First-principles data

1. Cu₆MgO₈ (space group No. 225): DFT-r2SCAN ρ_calc 4.86 g/cm^3, decomposition energy ΔEd (compound minus competing phases) 16 meV per atom, atomization energy per atom 4.19 eV/atom, electronic density of states at the Fermi level N(EF) 0.17 per eV per atom
2. CuAuSn (space group I4/mmm): DFT-PBEsol ρ_calc 11.85 g/cm^3, decomposition energy ΔEd (compound minus competing phases) 16 meV per atom, electronic density of states at the Fermi level N(EF) 0.31 per eV per atom